Simulation summary

| crystal | symmetry | case | method | remark | result |
|---|---|---|---|---|---|
| an extra Re atom in amorphous Ru70Ta30 | - | relaxed from the largest voids, mean over sites | r2SCAN | a learned potential made the glass | Bader effective charge of Re at its stable site, positive for electron loss -0.23 e; volume of the Bader basin of Re at its resting site 16.4 Å^3; Re magmom, relaxed site 0 μ_B; relaxed NN distance around Re 2.50 Å |
| 2H-tungsten(IV) selenide | P63/mmc | (Re_W–V_Se) defect complex, 2H polytype, at the measured lattice, charge +1, atom: Re with 5 Se at 2.47 to 2.51 Å and 2 W at 3.07 Å, part of the defect | r2SCAN | - | net Bader charge on Re in the ground state 0.41 e |
| molybdenum hemicarbide (Mo2C) | Pbcn | rhenium diffusing by the vacancy mechanism, on Mo's site, paired with a vacancy of Mo, axes a < c < b | r2SCAN | - | rhenium Bader net charge in the minimum-energy state 0.38 e; μ(Re) in the lowest-energy state 0 μ_B; relaxation volume in the lowest-energy state -5.5 Å^3; d_min(Re-C) in the lowest-energy configuration 2.05 Å |
| Re adatom on a free-standing 1H-MoSe2 monolayer containing a single top-layer Se vacancy | - | where it lands from below | r2SCAN+rVV10 | - | QB(Re) 0.48 e; Re magnetic moment (Hirshfeld) 4.79 μ_B; net spin moment 7 μ_B; shortest Re-Se distance 2.61 Å |
| titanium trialuminide (TiAl3) | I4/mmm | rhenium diffusing by the vacancy mechanism, starting from Re on Al's site and a vacancy of Al, whose lowest pair has Re moved to Ti's site | r2SCAN | - | net Bader charge of the Re atom in the transition state -2.47 e; m_Re at the TS 0 μ_B; relaxation volume at the saddle point -7.9 Å^3; minimum Re-Ti distance at the transition state 2.55 Å; minimum Re-Al distance at the transition state 2.60 Å |
| Re_i in amorphous MoN | - | relaxed from the largest voids, mean over sites | r2SCAN | a learned potential made the glass | Bader charge of Re at the transition state of the easiest hop 1.10 e; V_Bader(Re) at the lowest-barrier saddle point 14.2 Å^3; magnetic moment of Re at the saddle point of the lowest-barrier hop 0 μ_B; minimum Re–neighbour separation at the saddle point of the most facile hop 1.96 Å |
| Ta4N5 | I4/m | Re_i migration | r2SCAN | - | rhenium Bader net charge in the minimum-energy state 1.01 e; μ(Re) in the lowest-energy state 0 μ_B; relaxation volume in the lowest-energy state 6.1 Å^3; d_min(Re-N) in the lowest-energy configuration 2.15 Å |
| Re on Ti's site in amorphous TiSi | - | mean over sites | r2SCAN | a learned potential made the glass | QB(Re) -0.87 e; Bader volume of Re 20.1 Å^3; m_Re 0 μ_B; distance from Re to its nearest neighbor 2.45 Å |
| hafnium diboride (HfB2) | P6/mmm | point defect Re_Hf | r2SCAN | - | net Bader charge of rhenium 0.48 e; Re site moment, m(Re) 0 μ_B; Ω_rel -4.8 Å^3; minimum Re-B distance 2.49 Å; minimum Re-Hf distance 3.13 Å |